Simulation summary

Formula & Symmetry & Case & Method & First plasmon energy E$_p$ (best-conducting or mean polarisation) [eV] & Photon energy at which the interband ε$_2$ reaches 1 for the best-conducting or the mean polarization [eV] \\
\hline
NaHfSe2 & P-3m1 & wavelength: 633, thickness: 10 & r²SCAN, for the best-conducting or the mean polarisation & 1.75 & 0.59 \\